Computed values

In-doped layered hexagonal GaN (50% of cation sites, layers held flat), stress-free, one quasi-random Ga24In24N48 cell by r2SCAN+rVV10 → mean Bader charge of Ga 1.67 e, mean Bader charge of In 1.63 e, mean Bader charge of N -1.65 e
reaction Ru(tmm)(CO)3* → Ru(tmm)(CO)2* + CO* on Ru(10-15), tmm: trimethylenemethane by r2SCAN+rVV10//rev-vdW-DF2 (remark: this method puts whole depositions too far uphill) → reaction energy (each species adsorbed separately) -1.14 eV
amorphous Zr2Al2O7, reaction Al-O + H2O → Al-OH + H-O of one molecule with one Al-O bond, at one 1.79 Å bond picked for a low product, with the attacked Al bonded to 4 O, and the leaving O to 2 Al and 1 Zr at angles of 112° and 135° to the bond by r2SCAN+rVV10 (remark: this method missed its lab check on reaction energies; a learned potential made the glass; other bonds change too; the search is unsure in glasses with a metal; the molecule falls apart with no barrier; the attacked bond doesn't fully break) → free energy of reaction (each gas at 1 bar, 25 °C) -0.25 eV, free energy of reaction (each gas at 1 bar, 400 °C) 0.42 eV, free energy of reaction (each gas at 1 bar, 900 °C) 1.28 eV
LaF3(0001), reaction LaBr2* + F* + HBr(g) → LaBr3* + HF(g) at a top La atom (originally bonded to 9 F), 1.33 nm² cell by RPBE//r2SCAN+rVV10 (remark: not checked against measurements) → reaction energy of the ligand's uptake 0.15 eV
perovskite-phase SrTiO$_{3}$ with 1 strontium substituted for titanium and 1 oxygen vacancy for every 8 formula units, lowest arrangement found, stress-free, space group P1, pseudocubic axes a ≤ b ≤ c by PBEsol on r2SCAN+rVV10 geometries (remark: this method missed its lab check) → optical permittivity along a 5.38, optical permittivity along b 5.35, optical permittivity along c 5.23
amorphous In-Ga-Zn oxide (In:Ga:Zn = 1:1:2), O atom (bonded to 2 In and 1 Ga; 3.24 Å from the defect) at an O vacancy holding two H (charge 0; as two H on metals; the missing O was bonded to 1 In, 1 Ga and 2 Zn; nearest metals In at 1.9 Å, Zn at 2.4 Å, Zn at 2.4 Å, Ga at 2.7 Å and Zn at 3.4 Å) by DFT-r2SCAN (remark: not checked against measurements; a learned potential made the glass; includes a lasting rearrangement of the glass; with the core hole its sign may differ) → initial-state O 1s binding-energy shift (relative to its element's mean in the defect-free film) 0.02 eV, initial-state O 1s binding-energy shift (relative to the same atom without the defect) -0.08 eV
bare Mo(110) slab, reaction MoOCl4 → MoCl4* + O* at a full inhibitor layer of acetylacetone (enol) (bound by Hacac → C5H7O2* + ½ H2; 3.3 per nm²), 1.54 nm² cell by optB88-vdW//r2SCAN+rVV10 (remark: not checked against measurements; other bonds change too; the inhibitors move aside, over an unknown barrier) → reaction energy (from the separated reactants to the adsorbed products) -0.90 eV
wurtzite CdSe, Ag$_{\mathrm{Cd}}$ center by DFT-HSE06 → distance from the Ag atom to its nearest neighbour, Se (charge 0) 2.61 Å, displacement of the Ag atom from the lattice site (charge 0) 0.02 Å, distance from the Ag atom to its nearest neighbour, Se (charge -1) 2.64 Å, displacement of the Ag atom from the lattice site (charge -1) 0.02 Å